{"compound": "Sr2RuTaO6", "space_group": "#14", "system": "(112) facet", "method": "DFT-r2SCAN", "surface energy [J/m²]": 1.4}
{"compound": "Cu4Zn3Ga2", "space_group": "#123", "method": "DFT-r2SCAN", "V/N [Å³/atom]": 13}